Computed values

r²SCAN run on ScGa2Al3N6 (Cm) (remark: doubtful: it includes the strain energy of another functional's geometry) finished: ΔE_f = -1.27 eV atom⁻¹
r²SCAN run on GeNiPdSi(110) surface (Pmm2, orthorhombic), 9.4 Å slab finished: average DOS within approximately ±0.2 eV of the Fermi level = 0.270 states/eV per atom
HSE run on orthorhombic zinc germanium nitride finished: calculated VBM–CBM gap = 3.43 eV; vs lab value: band gap 3.3 eV (approximate value)
r²SCAN run on HfTi3N2 (Pmn21) finished: ΔE_f = -1.45 eV atom⁻¹